With DFT (LDA), we obtain for a sheet of InSe an EA of 4.46 eV.
With DFT-PBE, we obtain for a 2D slab of GeC (two layers, turned 180°, C over C) an EA of 2.93 eV.
Calculations on a 2D slab of Bi2Te2S (two layers, turned 180°, Te over Te) with r2SCAN+rVV10 yield an EA of 4.51 eV.
With DFT (LDA), we obtain for a 2D slab of SnSSe (remark: doubtful) an EA of 5.34 eV.
Calculations on a 2D slab of InS (indium sulfide) with DFT (LDA) yield an EA of 4.89 eV.
Calculations on a 2D slab of ScSbSe2Te (two layers, parallel, Te over Sb) with DFT (r2SCAN) (remark: doubtful: the smearing may have much effect on the result) yield an EA of 3.81 eV.
Calculations on a sheet of BiSbSeTe2 with r2SCAN+rVV10 (remark: doubtful) yield an EA of 4.27 eV.
With vdW-DF-cx, we obtain for a 2D slab of GaSe (gallium selenide) (two layers, parallel, Se over Se) an EA of 3.87 eV.
Calculations on a 2D slab of WSTe (two layers, parallel, S over W) with PBE+D3(BJ) (remark: doubtful) yield an EA of 3.01 eV.
With HSE06@PBE, we obtain for a 2D slab of WSeTe (two layers, turned 180°, Te over a hollow) (remark: doubtful) an EA of 4.08 eV.
Calculations on a 2D slab of SnS2 (tin sulfide) (two layers, turned 180°, S over S) with HSE06+D3(BJ) yield an EA of 5.02 eV.
With DFT (LDA), we obtain for a 2D slab of HfS2 (hafnium sulfide) an EA of 5.39 eV.
With DFT (LDA), we obtain for a 2D slab of GeBrI (two layers, turned 180°, I over Br) (remark: doubtful) an EA of 4.92 eV.
With vdW-DF-cx, we obtain for a sheet of WSSe (two layers, parallel, S over a hollow) (remark: doubtful) an EA of 3.41 eV.
Calculations on a 2D slab of In2TeSe (two layers, parallel, Se over Te) with DFT (r2SCAN) (remark: doubtful) yield an EA of 4.03 eV.
With HSE06@PBE, we obtain for a 2D slab of InGaTe2 (indium gallium telluride) (two layers, turned 180°, Te over Te) (remark: doubtful) an EA of 3.71 eV.